Computed values

- Pd3Pt12Cu in P4/mmm: DFT (r2SCAN) sizes of spin moments (with spin-orbit coupling, Pd) 0.00 μB, net spin moment (with spin-orbit coupling) 0.00 μB per formula unit
- NiIr2O6 in P42/mnm: r²SCAN+U bulk over shear modulus 2.36, longitudinal sound speed 6.23 km/s, transverse sound speed 3.24 km/s, mean sound speed 3.63 km/s, Debye temperature 495 K, minimum lattice thermal conductivity 1.5 W/(m K)
- Cs6OTe2 in Fm-3m: hybrid DFT (HSE06) calculated least direct gap 2.57 eV, calculated band gap with spin-orbit coupling 2.33 eV, calculated least direct gap with spin-orbit coupling 2.33 eV
- YRhSn2 in Cmcm: DFT (r2SCAN) field gradient Vzz (Y) -4.06 ×10²¹ V/m², field gradient's asymmetry (Y) 0.72, field gradient Vzz (Rh) 4.25 ×10²¹ V/m², field gradient's asymmetry (Rh) 0.61, field gradient Vzz (Sn) 14.5 ×10²¹ V/m², field gradient's asymmetry (Sn) 0.57